compound	case	method	shortest interfacial Zr-Pd bond, adsorbate Zr to substrate Pd [Å]	shortest interfacial N-Pd bond, adsorbate N to substrate Pd [Å]	largest change in Zr-N bond length on adsorption [Å]	largest change in C-N bond length on adsorption [Å]
TDMAZ/Pd(111) (clean surface)	molecularly adsorbed at 0.95 per nm²	r²SCAN+rVV10	2.76	2.08	0.302	0.020